{"compound": "cubic RuFe4Sc", "space_group": "F-43m, #216", "method": "r²SCAN + spin-orbit coupling", "spin contribution to the magnetization [T]": 1.60}
{"compound": "cubic Cr4AlLiTe8", "space_group": "F-43m, #216", "method": "r²SCAN + spin-orbit coupling", "spin contribution to the magnetization [T]": 0.38}
{"compound": "tetragonal Sn2Ni9Mn", "space_group": "P4/mmm, #123", "method": "r²SCAN + spin-orbit coupling", "spin contribution to the magnetization [T]": 0.54}
{"compound": "cubic Cr4MnZnSe8", "space_group": "F-43m, #216", "method": "r²SCAN + spin-orbit coupling", "spin contribution to the magnetization [T]": 0.67}
{"compound": "MnCoRuSb", "space_group": "F-43m", "method": "r²SCAN + spin-orbit coupling", "spin contribution to the magnetization [T]": 1.02}
{"compound": "tetragonal GaNi9Mn2", "space_group": "P4/mmm, #123", "method": "r²SCAN + spin-orbit coupling", "spin contribution to the magnetization [T]": 1.03}
{"compound": "hexagonal Al3CoTi2", "space_group": "P63/mmc, #194", "method": "r²SCAN + spin-orbit coupling", "spin contribution to the magnetization [T]": 0.36}
{"compound": "cubic Fe4MgY", "space_group": "F-43m, #216", "method": "r²SCAN + spin-orbit coupling", "spin contribution to the magnetization [T]": 1.12}
{"compound": "orthorhombic TiMnCuS4", "space_group": "Imma, #74", "method": "r²SCAN + spin-orbit coupling", "spin contribution to the magnetization [T]": 0.37}
{"compound": "L21 MnPd2Ge", "method": "r²SCAN + spin-orbit coupling", "spin contribution to the magnetization [T]": 0.87, "lab value": "saturation moment per atom 0.8 μB (L21, spontaneous magnetisation at 4.2 or 5 K)"}
{"compound": "tetragonal Al8Fe4Zr", "space_group": "I4/mmm, #139", "method": "r²SCAN + spin-orbit coupling", "spin contribution to the magnetization [T]": 0.41}
{"compound": "tetragonal Ga2ZnMn3", "space_group": "P4/mmm, #123", "method": "r²SCAN + spin-orbit coupling", "spin contribution to the magnetization [T]": 0.47}